DFT results

Compound & Symmetry & System & Method & Remark & Maximum zone-center phonon frequency (no LO-TO splitting) [cm^-1] \\
\hline
MgCdZnSe₃ & P3m1 & - & r²SCAN & without LO-TO splitting & 303 \\
K₂CaHfS₄ & P2/m & - & PET-OMat-S (machine-learned potential) & without LO-TO splitting & 306 \\
In₄P₃As & P3m1 & - & HSE & without LO-TO splitting & 337 \\
HgZn₄STe₄ & R3m & - & r²SCAN & without LO-TO splitting & 306 \\
Zr₃AgZn₂ & P4mm & - & MACE-MPA-0 (machine-learned potential) & without LO-TO splitting & 168 \\
Ta₂CrFe & Fm-3m & (001) in-plane biaxial strain of +1% & GGA-PBEsol & without LO-TO splitting & 293 \\
SrHe₂TiF₆ & Fm-3m & cell parameters taken from CaHe₂TiF₆ & r2SCAN+D3(BJ) & without LO-TO splitting & 735 \\
antiperovskite Ca₃SnO & - & biaxially strained by +2.25% in the (110) plane, cell otherwise fixed & LDA & without LO-TO splitting & 305 \\
AlNbO₄ & Cmmm & - & GGA-PBEsol & without LO-TO splitting & 820 \\
MnAl & Pm-3m & biaxially strained by +1.6% in the (110) plane, cell otherwise fixed & HSE & without LO-TO splitting & 280 \\
Ca₂HgNP & P4/mmm & - & PET-OMAD-S (machine-learned potential) & without LO-TO splitting & 599 \\
YRhTe & F-43m & - & r²SCAN & without LO-TO splitting & 184 \\
BeCdGe₂P₄ & I-4 & - & PET-OMAD-S (machine-learned potential) & without LO-TO splitting & 540 \\
Ca4Cu3AuGa2 & Cm & +2% biaxial strain in the (001) plane, other dimensions held & GGA-PBEsol & without LO-TO splitting & 199 \\
Rh₃Zn₂Sb & P-3m1 & - & PET-OMat-S (machine-learned potential) & without LO-TO splitting & 192 \\
RbH & P6₃/mmc & cell parameters taken from CsH & r²SCAN & without LO-TO splitting & 686 \\